Calculated properties

## RuCo2PtSi8 (space group P4/mmm)
LDA results
remark: doubtful: it includes the strain energy of another functional's geometry
heat of formation: -0.51 eV per atom

## Sn₃Ge₄SeTe₆ (space group Cm), -3% biaxial strain in the (001) plane
r2SCAN results
remark: doubtful: the gap is so narrow that the bands may be crossed or inverted
calculated E_g (direct): 0.437 eV

## CoFe (space group Cmmm)
revPBE results
calculated band gap E_g: 0.00 eV
measured: CoFe (phase not stated): band gap = 0 eV (metallic, no gap)

## W₃MoGeSi₇ (space group Cm)
r2SCAN results
DOS near E_F (about ±0.4 eV): 0.109 states/eV per atom